Q: What does RPBE//rev-vdW-DF2 give for the reaction Mo(PhMe)2* → Mo(cyclo[C(CH2)CHCHCHCHCH])(PhMe)* + H* on Mo(110) precovered with 9.1 O per nm² (1.75 nm² cell) (remark: the barrier may be too high, as the path starts above the reactants' lowest state; the layer rearranges into a higher form than its reference, and a lower one may exist; any barrier to entering the layer is left out)?
A: The transition-state energy referenced to the vapor-phase reactant is 2.05 eV.